Calculated properties

At the DFT-r2SCAN level, AgNb/amorphous ZrO2 (remark: a learned potential made the glass; this method failed a lab check: effective work function on HfO₂) shows an effective work function of 3.92 eV.
According to r2SCAN+rVV10, the body-centered cubic Mo (110)/cubic ZnS (110) interface (remark: this method failed a lab check: work of separation) has a work of separation of 2.19 J/m².
According to r2SCAN+rVV10, the cubic TiN (100)/trigonal SrZn2P2 (0001) interface (remark: this method failed a lab check: work of separation) has a work of separation of 0.825 J/m².
According to DFT-r2SCAN, a (10-1)-oriented surface of vanadium diarsenide (C2/m) has a work function of 5.1 eV.